Within r2SCAN+rVV10, the reaction O-BCl(OH)* + H2O → O-B(OH)2* + HCl (co-reactant's ligand exchange; following O-H* + BCl3 → O-BCl2* + HCl and then O-BCl2* + H2O → O-BCl(OH)* + HCl; the grafted B is bonded to one O of the surface) on SiO2(101) (α-cristobalite, 4.9 single silanols/nm²) (simulation box cross-sectional area: 1.63 nm2) is found to have a highest occupied level of the slab (after the step, with any gaseous product gone, relative to vacuum) of -8.09 eV, a lowest unoccupied level of the slab (after the step, with any gaseous product gone, relative to vacuum) of -1.40 eV and a change in the cell's outward dipole (after the step, with any gaseous product gone, from the surface before the step) of 0.25 e Å.
The reaction CH3* + H* → CH4(g) (recombinative desorption) at facing atoms of two dimer rows (Si-CH3 and Si-H) on (001)-oriented Si with an otherwise H-saturated 2×1 surface reconstruction (simulation box cross-sectional area: 2.36 nm2) was studied in r2SCAN+rVV10 (remark: its k-points omit Γ, so the gap may be too wide), where its highest occupied level of the slab (before the step, relative to vacuum) equals -5.30 eV, its lowest unoccupied level of the slab (before the step, relative to vacuum) equals -3.32 eV and its highest occupied level of the slab (after the step, with any gaseous product gone, relative to vacuum) equals -5.13 eV.